Computed values

Q: What does r2SCAN give for an O atom (bonded to 3 In and 1 Ga; 3.05 Å from the defect) at an O vacancy holding two H (charge 0; as two H on metals; the missing O was bonded to 3 In and 1 Zn; nearest metals In at 2.0 Å, Zn at 2.1 Å, In at 2.2 Å, In at 2.3 Å and Zn at 3.6 Å) in a-In–Ga–Zn–O with cation ratio In:Ga:Zn = 2:1:2 (remark: such values missed their lab check; a learned potential made the glass)?
A: The ¹⁷O QCC (C_Q) is -4.01 MHz and the EFG asymmetry parameter η is 0.66.

Q: What does r2SCAN give for an O atom (bonded to 2 Ga and 1 Zn; 3.17 Å from the defect) at interstitial H (charge -1; as H on metal; nearest metals Ga at 1.6 Å, Zn at 2.2 Å, Zn at 2.8 Å, Ga at 2.9 Å and Ga at 3.0 Å) in a-GaZnO (Ga:Zn = 5:1) (remark: such values missed their lab check; a learned potential made the glass; usually not the lowest form at this charge)?
A: The ¹⁷O QCC (C_Q) is 4.75 MHz and the EFG asymmetry parameter η is 0.85.

Q: What does HSE06 on r2SCAN geometries give for an O atom (bonded to 2 Ga and 1 Zn at 1.84 to 1.90 Å) in a-GaZnO (Ga:Zn = 2:1) (defect-free, melt-quenched sample 7) (remark: such values missed their lab check; a learned potential made the glass)?
A: The ¹⁷O QCC (C_Q) is 5.60 MHz.

Q: What does LAK on r2SCAN geometries give for an O atom (bonded to 3 Ga; 3.19 Å from the defect) at interstitial H (charge +1; as a hydroxyl; nearest metals Ga at 2.3 Å, Ga at 2.5 Å, Ga at 2.6 Å, Ga at 2.7 Å and Ga at 2.9 Å) in amorphous In-Ga oxide (In:Ga = 1:5) (remark: such values missed their lab check; a learned potential made the glass)?
A: The ¹⁷O QCC (C_Q) is 4.69 MHz.